| crystal | space group | method | E_surf [J m-2] |
|---|---|---|---|
| (210)-oriented Zr₂Be₂Pb surface | P4/mbm, #127 | r²SCAN | 1.65 |
| (112̄0)-oriented Pt₂InSn surface | P6₃/mmc, #194 | r²SCAN | 0.97 |